DFT results

intermetallic Ta4MoMn (No. 123) by r2SCAN -> magnetic moment 0.00 μ_B/atom
calcium hafnium antimonide (CaHfSb2) (No. 166) by r2SCAN -> magnetic moment 0.00 μ_B/atom
lithium cobalt germanide (LiCo2Ge) (No. 225) by r2SCAN -> magnetic moment 0.00 μ_B/atom
barium nickel oxide (Ba3NiO4) (No. 167) by r2SCAN (remark: the magnetic order is undecided) -> magnetic moment 0.25 μ_B/atom
nickel iridium chloride (NiIrCl6) (No. 5) by r²SCAN+rVV10 -> magnetic moment 0.12 μ_B/atom
ordered Mg0.75Cd0.25Se (No. 215) by r2SCAN -> magnetic moment 0.00 μ_B/atom
Mg6PdIn3 (P4/mmm) by r2SCAN -> magnetic moment 0.00 μ_B/atom
intermetallic Pd13Zn3 (No. 38) by r2SCAN -> magnetic moment 0.00 μ_B/atom
intermetallic YAg2 (No. 139) by r²SCAN+rVV10 -> magnetic moment 0.00 μ_B/atom
WCuGe24Si32P6 (No. 1) by r2SCAN -> magnetic moment 0.00 μ_B/atom
MnTe7Se8O32 (P1) by r2SCAN (remark: the magnetic order is undecided) -> magnetic moment 0.06 μ_B/atom
Al4SnC4 (P63mc) by r²SCAN+rVV10 -> magnetic moment 0.00 μ_B/atom
barium rhodium germanide (BaRh3Ge2) (No. 74) by PBEsol -> magnetic moment 0.00 μ_B/atom
magnesium iridium silicide (MgIrSi) (No. 62) by r2SCAN -> magnetic moment 0.00 μ_B/atom
CaZrNi2As2 (P63/mmc) by r²SCAN+rVV10 -> magnetic moment 0.00 μ_B/atom
intermetallic LiIrZn2 (No. 225) by r2SCAN -> magnetic moment 0.00 μ_B/atom
LaCuOTe (No. 129) by HSEsol -> magnetic moment 0.00 μ_B/atom
intermetallic TiCd (No. 129) by r2SCAN -> magnetic moment 0.00 μ_B/atom
barium scandium iridium oxide (Ba2ScIrO6) (No. 225) by r2SCAN -> magnetic moment 0.20 μ_B/atom
Ti2PSe (No. 187) by r2SCAN -> magnetic moment 0.32 μ_B/atom
copper manganese tin telluride (Cu2MnSnTe4) (No. 121) by r2SCAN -> magnetic moment 0.00 μ_B/atom
Hg3TiO2F6 (No. 166) by HSE06+D3 -> magnetic moment 0.00 μ_B/atom
Ge7AsF32 (I-43m) by optB86b-vdW (remark: the magnetic order is undecided) -> magnetic moment 0.03 μ_B/atom
Ca16Zr15SnO48 (P-1) by r²SCAN0 -> magnetic moment 0.00 μ_B/atom